DFT results

At the BEEF-vdW on rescaled rev-vdW-DF2 geometries level, F in-diffusion at Co/Si-terminated CoSi(100) (F overlayer of areal density 5.1 nm⁻² (4 atoms per cell), most weakly held atom penetrating from its optimal site on the surface to its optimal site no more than 2.15 Å beneath it, remainder left adsorbed) (remark: not checked against measurements; the saddle leads to a state with another adatom moved) shows an overall ΔE‡ (no ZPE correction) of 4.80 eV.
According to r2SCAN+rVV10, the reaction O-H* + NbCl5 → O-NbCl4* + HCl (first ligand exchange) on hydroxylated m-HfO2(-111) surface with 2.3 nm⁻² terminal and 2.3 nm⁻² bridging OH (simulation box cross-sectional area: 1.31 nm2) (remark: this method missed its lab check on barriers; a surface atom is also pulled from its site; other bonds change too; the path ends above the lowest product, and the step's own rise may be far lower; the saddle covers only part of the step) has an overall energy barrier including desorption (largest rise from any state to a subsequent one) of 1.41 eV.
According to r2SCAN+rVV10 on rescaled rev-vdW-DF2 geometries, outward C diffusion at the Al-terminated (110) facet of γ-TiAl (indices of the four-atom cell, 1.5 C atoms/nm², from its most stable site up to 2.15 Å deep to that on the surface) (remark: not checked against measurements; the slab may have a lower magnetic state) has an overall ΔE‡ (no ZPE correction) of 2.42 eV.
At the BEEF-vdW on rescaled rev-vdW-DF2 geometries level, O in-diffusion at Si/Ti-terminated TiSi(210) (axes b < c < a, the most weakly bound atom of an adsorbed layer of 10.3 O atoms/nm² (10 per cell), with the others left on the surface, from its most stable site on the surface to that up to 2.15 Å deep) (remark: not checked against measurements) shows an overall ΔE‡ (no ZPE correction) of 0.65 eV.
At the RPBE//r2SCAN+rVV10 level, the ligand transfer F* + BCl3 → Cl* + BFCl2, which hands Cl to a top Mg atom (originally bonded to 5 F; already with 1 Cl in place of as many F) on MgF2(110) surface (periodic surface cell, 1.58 nm² in area) (remark: r2SCAN+rVV10 missed its lab check on barriers; a lower path may exist; the product has a lower form) shows an overall barrier including desorption (largest rise from any state to a later one) of 1.04 eV.
According to BEEF-vdW on rescaled rev-vdW-DF2 geometries, outdiffusion of atomic oxygen at the aluminum/iridium-terminated IrAl(110) surface (5.9 O/nm² adlayer (3/cell), weakest-bound atom, 2.15–4.3 Å deep → subsurface ≤ 2.15 Å deep, most stable site of each range, rest on the surface) (remark: not checked against measurements; a whole plane shifted sideways, so it may depend on the slab's size; the saddle leads to a state with another adatom moved) has an overall ΔE‡ (no ZPE correction) of 0.60 eV.
According to RPBE on rescaled rev-vdW-DF2 geometries, O penetration into C49-TiSi2 through its Si-terminated (021) surface (axes a < c < b, the most weakly bound atom of an adsorbed layer of 9.8 O atoms/nm² (8 per cell), with the others left on the surface, from its most stable site up to 2.37 Å deep to that 2.37 to 4.73 Å deep) (remark: not checked against measurements; the real surface would probably be partly covered by its own adatoms; the layer reconstructs the surface, and other reconstructions may be lower; a whole plane shifted sideways, so it may depend on the slab's size; metastable, as a structure with another adatom moved lies over 1 eV lower) has an overall ΔE‡ (no ZPE correction) of 1.62 eV.
At the rev-vdW-DF2 level, inward transport of hydrogen atoms at the (10-11)-oriented ruthenium surface (1.5 H atoms/nm², from the lowest-energy site within 2.15 Å below the surface to the lowest-energy site at a depth of 2.15–4.3 Å) (remark: this method missed its lab check) shows an overall ΔE‡ (no ZPE correction) of 0.37 eV, a zero-point energy correction to the barrier of 0.05 eV and a pre-exponential factor k0 of the rate coefficient at 300 °C of 8.6e+12 s⁻¹.
At the rev-vdW-DF2 level, Cl in-diffusion at Al/Rh-terminated RhAl(110) (θ = 1.3 Cl atoms nm⁻², penetration from the preferred surface site to the preferred site 2.15–4.3 Å deep) (remark: not checked against measurements; the saddle leads to a state with a displaced host atom) shows an overall ΔE‡ (no ZPE correction) of 8.09 eV and a zero-point energy correction to the barrier of 0.01 eV.
According to rev-vdW-DF2//r2SCAN+rVV10, the etch step *RuBr + *Br → RuBr2(g) (the Ru is an adatom, and takes Br from the terrace) on RuAl(110) with 1.0 Br per nm² on its terrace (1.00 nm² cell) (remark: not checked against measurements; a higher saddle may lie on the way; its electronic state is in doubt; r2SCAN+rVV10's magnetism here may be an artefact; the open-shell product is less sure) has an overall barrier including desorption (largest rise from any state to a later one) of 5.36 eV.
According to r2SCAN+rVV10, the ligand transfer F* + Si(CH3)3(NMe2) → NMe2* + SiF(CH3)3, which hands NMe2 to a top Sc atom (originally bonded to 5 F) on ScF3(100) surface at its five-coordinated site (periodic surface cell, 1.62 nm² in area) (remark: this method missed its lab check on barriers; the product has a lower form) has an overall barrier including desorption (largest rise from any state to a later one) of 2.52 eV.
At the HSE06-D3(BJ)//r2SCAN+rVV10 level, the ligand transfer F* + Htfac → tfac* + HF (tfac = trifluoroacetylacetonate), which hands tfac to a top Li atom (originally bonded to 5 F) on LiF(100) surface (periodic surface cell, 1.18 nm² in area) (remark: r2SCAN+rVV10 missed its lab check on barriers; a higher saddle may lie on the way; a lower path may exist; includes a rearrangement after desorption; the barrier may be largely the molecule's release from another site; the saddle may be that of another motion) shows an overall barrier including desorption (largest rise from any state to a later one) of 1.92 eV.
At the RPBE//r2SCAN+rVV10 level, the ligand transfer F* + AlCl3 → Cl* + AlFCl2, which hands Cl to the added Al atom (originally bonded to 5 F) on α-AlF3(01-12) plus one AlF3 unit (periodic surface cell, 1.92 nm² in area) (remark: r2SCAN+rVV10 missed its lab check on barriers; a higher saddle may lie on the way; a lower path may exist; a more strongly bound state lies off this path; the barrier may be largely the molecule's release from another site) shows an overall barrier including desorption (largest rise from any state to a later one) of 1.20 eV.
At the rev-vdW-DF2 level, outward diffusion of H at the ferromagnetic Co(0001) surface (the most weakly bound atom of an adsorbed layer of 14.7 H atoms/nm² (7 per cell), with the others left on the surface, from its most stable site up to 2.15 Å deep to that on the surface) (remark: not checked against measurements; the saddle leads to a state with another adatom moved) shows an overall ΔE‡ (no ZPE correction) of 0.21 eV, a zero-point energy correction to the barrier of 0.03 eV and a pre-exponential factor k0 of the rate coefficient at 300 °C of 9.2e+12 s⁻¹.
At the rev-vdW-DF2 level, boron ingress at the stepped (211) face of iridium (1.4 B atoms/nm², from the lowest-energy site within 2.15 Å below the surface to the lowest-energy site at a depth of 2.15–4.3 Å) (remark: not checked against measurements) shows an overall ΔE‡ (no ZPE correction) of 2.48 eV, a zero-point energy correction to the barrier of -0.02 eV and a pre-exponential factor k0 of the rate coefficient at 300 °C of 7e+12 s⁻¹.
At the HSE06-D3(BJ)//r2SCAN+rVV10 level, the etch step (*Ge)2(*GeH)Ge• + F2(g) → (*Ge)2(*GeH)GeF + F(g) (the dangling bond taking F from F2) on hydrogen-passivated Ge(100)-2×1 surface with one hydrogen atom on each dimer atom (simulation box with 1.28 nm² in-plane area) (remark: this method missed its lab check on barriers; no saddle was found; other bonds change too; semilocal DFT tends to lower or remove radicals' barriers) shows an overall energy barrier (largest increase from any state to a subsequent one, including desorption) of 3.15 eV.